{"compound": "gas-phase ion-pair formation e⁻ + InH2(NHtBu) → InH(NHtBu)⁺ + H⁻ + e⁻", "method": "r2SCAN-D4//ωB97X-D3(BJ)", "remark": "not checked against measurements", "thermochemical threshold at 0 K [eV]": 8.50}
{"compound": "SiO2/4H-SiC (polar faces)", "system": "O atom (bonded to 3 Si at 1.75 to 1.78 Å; 1.8 Å from the defect's centre; 4.0 Å into the amorphous SiO2 from the interface at the Si face (0001) of 4H-SiC) at a Si dangling bond (backed by three O) (charge +1; 4.3 Å into the amorphous SiO2 from the interface at the Si face (0001) of 4H-SiC) in a stack", "method": "PBEsol ΔSCF on HSE06 geometries", "remark": "atoms' shifts narrowly missed their lab check; one small model of the interface", "O 1s chemical shift from the average binding energy in the bulk-like region of the amorphous SiO2 in the absence of the defect [eV]": 2.57, "O 1s initial-state shift with respect to the average binding energy in the interior of the amorphous SiO2 without the defect [eV]": 2.88, "O 1s binding energy shift arising from final-state effects, relative to the average line inside the amorphous SiO2 in the absence of the defect [eV]": -0.31}
{"compound": "low-density non-crystalline InGaZnO4 (mass density 4.75 g/cm³)", "system": "O atom (bonded to 2 Ga and 1 Zn at 1.81 to 1.96 Å) (the lower in coupling of 2 such), quenched structure 5, no defects", "method": "r2SCAN with semicore states", "remark": "such values missed their lab check; a learned potential made the glass; the sign means little, as η is near 1", "nuclear quadrupole coupling constant C_Q of ¹⁷O [MHz]": 4.94}
{"compound": "trivalent Si center back-bonded to two Si atoms and one O atom near the Si(001)/HfO2 interface", "system": "0.6 Å into the Si from interface 2, the lower (001) face of Si against HfO2, total charge 0, reaction: Si-H + H′2 → Si-H′ + HH′", "method": "HSE06", "remark": "one path at one site in one model; the reactants have a lower arrangement; the products have a lower arrangement; this method missed its lab check", "reaction energy [eV]": 0.30}
{"compound": "strontium–molybdenum neutral-atom pair in isolation", "system": "lowest of the calculated electronic states", "method": "scalar-relativistic r2SCAN", "energy difference ΔE between the second-lowest and lowest electronic configurations found at a separation of 0.3 Å [eV]": 0.84, "energy difference ΔE between the second-lowest and lowest electronic configurations found at a separation of 0.4 Å [eV]": 0.63, "energy difference ΔE between the second-lowest and lowest electronic configurations found at a separation of 1 Å [eV]": 0.24, "energy difference ΔE between the second-lowest and lowest electronic configurations found at a separation of 1.2 Å [eV]": 0.51, "energy difference ΔE between the second-lowest and lowest electronic configurations found at a separation of 1.3 Å [eV]": 0.03, "energy difference ΔE between the second-lowest and lowest electronic configurations found at a separation of 1.4 Å [eV]": 0.08}
{"compound": "monoclinic zirconia", "space_group": "P21/c, no. 14", "system": "S dopant on an O site, ground-state structure at each charge state q", "method": "HSEsol", "remark": "the supercell may bias an open shell's anisotropy; not checked against measurements", "lowest principal value of the force dipole tensor at defect charge q = -1, Fermi level at the top of the valence band (positive when it dilates the crystal) [eV]": -0.1, "P_2 (principal elastic dipole components ordered P_1 ≤ P_2 ≤ P_3, positive = expansive), q = -1, E_F = E_VBM [eV]": 10.0, "maximum eigenvalue of the elastic dipole tensor P_ij for q = -1 and E_F = E_VBM (positive = expansive) [eV]": 20.6}
{"compound": "pristine Co(0001)", "system": "reaction Ru(tmm)(CO)3 → Ru(tmm)(CO)2* + CO* (Ru(tmm)(CO)3 = tricarbonyl(trimethylenemethane)ruthenium) at a full inhibitor layer of ethanol (bound by EtOH → C2H5O* + ½ H2; 5.4 per nm²), less one molecule per cell,, surface cell area 1.47 nm²", "method": "rev-vdW-DF2//r2SCAN+rVV10", "remark": "not checked against measurements; the reference layer relaxed to a lower form", "final-state energy with products adsorbed, relative to reactants at infinite separation [eV]": -0.27}
{"compound": "Nb3Si", "space_group": "I-4, no. 82", "system": "r²SCAN geometry", "method": "HSE06 + Boltzmann transport with a constant mean free path", "remark": "not checked against measurements", "three-axis average of the transverse orbital MR at a field-mean free path product of 100 T nm [%]": 4.5, "three-axis average of the transverse orbital MR at a field-mean free path product of 1000 T nm [%]": 100, "orbital LMR at B × MFP = 100 T nm (mean of three axes) [%]": 1.5, "orbital LMR at B × MFP = 1000 T nm (mean of three axes) [%]": 24}
{"compound": "monoclinic hafnium oxide", "space_group": "P21/c, no. 14", "system": "H in an interstitial position, overall spin moment 1 μB when the defect charge is 0, 0 μB when it is -1", "method": "HSE06", "remark": "one charge is never the lowest (negative U); such values missed their lab check", "reorganization energy in charge state 0, from the optimized geometry of charge state -1 [eV]": 1.64, "Huang–Rhys factor S for relaxation in charge state 0 from the geometry of charge state -1": 49, "ħΩ (charge 0, 0/-1 configuration coordinate) [meV]": 30, "reorganization energy in charge state -1, from the optimized geometry of charge state 0 [eV]": 2.01, "Huang–Rhys factor S for relaxation in charge state -1 from the geometry of charge state 0": 48, "ħΩ (charge -1, 0/-1 configuration coordinate) [meV]": 39}
{"compound": "Te-substituted Pbca ZrO2 (antipolar orthorhombic), Te/(all cations) = 6.25%", "system": "zero stress, one Zr30Te2O64 special quasirandom structure (SQS)", "method": "r2SCAN+rVV10", "remark": "not checked against measurements", "relative energy with respect to the ferroelectric Pca2_1 phase [meV per formula unit]": -2.0}
{"compound": "a parallel bilayer of WSe2 in AbA BcB stacking", "system": "at +1% biaxial strain, sites lettered from the bottom, anions in capitals", "method": "rev-vdW-DF2", "remark": "not checked against measurements; sensitive to the choice of valence shells", "distance from the top atomic plane of the lower layer to the bottom atomic plane of the upper layer [Å]": 3.168}
{"compound": "anatase titanium dioxide", "space_group": "I41/amd, no. 141", "system": "S dopant on an O site", "method": "r2SCAN with HSE06 band edges", "remark": "an unsure finite-size correction; the host's gap is unsure", "transition level ε(6+/0) measured from the VBM [eV]": 2.28, "transition level ε(6+/0) measured down from the CBM [eV]": 1.35}
{"compound": "amorphous multicomponent oxide with In, Ga and Zn cations in a mole ratio of 1:2:1", "system": "Ga atom (with a share of the trapped electrons; neighbours O at 1.86, 1.87 and 1.87 Å; nearest metal Ga at 2.58 Å; 1.6 Å from the defect) at an O vacancy (charge 0; the missing O was bonded to 2 Ga and 1 Zn; nearest metals Ga at 1.5 Å, Ga at 1.6 Å, Zn at 2.1 Å, Zn at 3.4 Å and Ga at 3.5 Å)", "method": "r2SCAN", "remark": "a learned potential made the glass", "n_s(defect) − n_s(no defect) within the same atom's sphere": 0.05}
{"compound": "ligand redistribution MoCl4(g) + SiH2I2(g) → MoCl3I(g) + SiH2ClI(g)", "method": "transition-state theory with Eckart tunneling on PW6B95-D3(BJ)//ωB97X-D3(BJ)", "remark": "not checked against measurements", "decadic logarithm of the reaction rate constant in cm³ per molecule per second at 100 °C in the high-pressure limit": -22.6, "decadic logarithm of the reaction rate constant in cm³ per molecule per second at 200 °C in the high-pressure limit": -21.0, "decadic logarithm of the reaction rate constant in cm³ per molecule per second at 300 °C in the high-pressure limit": -19.9, "decadic logarithm of the reaction rate constant in cm³ per molecule per second at 400 °C in the high-pressure limit": -19.1}
{"compound": "diamond cubic Si", "space_group": "Fd-3m", "system": "interstitial Ta, net spin 2 μB at charge +1 and 1 μB at charge 0", "method": "HISS", "remark": "the spin is unsure; such values missed their lab check", "vertical emission energy for radiative capture of an electron by the defect in charge state +1 [eV]": 0.45, "vertical photoionisation energy for electron release from charge state 0 [eV]": 0.63, "vertical emission energy for radiative capture of a hole by the defect in charge state 0 [eV]": 0.79, "vertical optical transition energy for hole ionization at q = +1 [eV]": 0.97}
{"compound": "AlB2-type tantalum diboride", "space_group": "P6/mmm, no. 191", "system": "r²SCAN geometry", "method": "r2SCAN + SOC", "resistivity–mean free path product for transport along a, constant-λ approximation [×10⁻¹⁶ Ω m²]": 6.11, "ρ₀λ product along c (constant mean free path approximation) [×10⁻¹⁶ Ω m²]": 5.62, "ρλ product (constant mean free path, from the direction-averaged conductivity) [×10⁻¹⁶ Ω m²]": 5.94}
{"compound": "Ir(111) with an adlayer of O atoms", "system": "supercell area of 1.03 nm²", "method": "rev-vdW-DF2", "electron work function at a surface coverage of 7.8 nm⁻² [eV]": 6.22, "mean atoms-in-molecules (Bader) net charge per adsorbate at 7.8 per square nanometre [e]": -0.74, "electron work function at a surface coverage of 9.7 nm⁻² [eV]": 6.36, "mean atoms-in-molecules (Bader) net charge per adsorbate at 9.7 per square nanometre [e]": -0.73, "electron work function at a surface coverage of 11.6 nm⁻² [eV]": 6.48, "mean atoms-in-molecules (Bader) net charge per adsorbate at 11.6 per square nanometre [e]": -0.72}
{"compound": "bixbyite indium oxide", "space_group": "Ia-3, no. 206", "system": "Ce dopant on an In site, substitutional on Wyckoff letter d (multiplicity 24), surrounded by 6 oxygen atoms averaging 2.19 Å away", "method": "r2SCAN", "number of unpaired electrons (q = +1)": 0.0, "number of unpaired electrons (q = 0)": 1}
{"compound": "antipolar orthorhombic (Pbca) ZrO2 with V on 12.5% of the cation sites and compensating vacancies on 3.12% of the cation sites", "system": "stress-free, one quasi-random Zr27V4O64 cell", "method": "r2SCAN+rVV10", "effective coordination number around V": 3.9, "average bond length of V [Å]": 1.801, "effective coordination number around Zr": 6.7, "average bond length of Zr [Å]": 2.140, "effective coordination number around O": 3.0, "average bond length of O [Å]": 2.074}
{"compound": "gaseous Ga(NH3)⁻", "system": "triplet, in loosely held pieces, anion of: amminegallium", "method": "B2GP-PLYP-D3(BJ)//ωB97X-D3(BJ)", "remark": "the singlet is spin-contaminated, so the true gap is probably about twice this", "relative electronic energy of the singlet (triplet = 0) [eV]": 0.15}
{"compound": "NiTaP2", "space_group": "Pnma, no. 62", "system": "r2SCAN-relaxed structure, b < a < c", "method": "LAK + Boltzmann transport with a constant mean free path", "remark": "the same calculation in r2SCAN missed its lab check", "ordinary Hall coefficient for B ∥ a and ω_cτ ≪ 1 at 295 K (R_H < 0 for electrons) [×10⁻¹⁰ m³/C]": 11.6, "low-field Hall coefficient R_0 for H ∥ b at T = 295 K [×10⁻¹⁰ m³/C]": 3.81, "weak-field ordinary Hall constant at 295 K for a c-axis field (positive if hole-like) [×10⁻¹⁰ m³/C]": 2.50, "ordinary ⟨R_H⟩ (295 K, B → 0, orientation average) [×10⁻¹⁰ m³/C]": 5.97}
{"compound": "*AlH(CH3)Cl → *AlH(CH3) + *Cl on the Al/Rh-terminated RhAl(110) facet", "method": "harmonic transition-state theory on rev-vdW-DF2", "remark": "this method missed its lab check on barriers; a bond is so stretched that an adsorbate may be little more than its pieces", "base-10 logarithm of the per-site reverse rate constant in s⁻¹ at 300 °C and unit coverages": 11.9}
{"compound": "pristine W(110)", "system": "reaction SiH2(NEt2)2 → SiH2(NEt2)* + NEt2* (SiH2(NEt2)2 = bis(diethylamino)silane), surface cell area 1.13 nm²", "method": "optB88-vdW//r2SCAN+rVV10", "remark": "r2SCAN+rVV10 missed its lab check on barriers; crowded by its periodic images", "E_a from the adsorbed state [eV]": 0.39, "transition-state energy relative to the separated reactants [eV]": -3.02}
{"compound": "zinc-blende Ge0.5Si0.5", "space_group": "F-43m, no. 216", "system": "N in an interstitial position", "method": "r2SCAN", "Bader charge on N for defect charge state q = +1 [e]": -2.16, "Bader charge on N for defect charge state q = 0 [e]": -2.17, "Bader charge on N for defect charge state q = -1 [e]": -2.14}